Computed values

rhombohedral Ca2N (space group R-3m) by LDA (VWN) -> density of states within about 0.2 eV of the Fermi level 0.321 states/eV per atom, mean Fermi velocity 4.333 10⁵ m/s
orthorhombic MnFePt2 (space group Pmmm) by DFT-PBEsol -> lattice constant a 2.725 Å, lattice constant b 3.662 Å, lattice constant c 5.446 Å, density 15.31 g/cm³, mean distance to the nearest neighbour 2.654 Å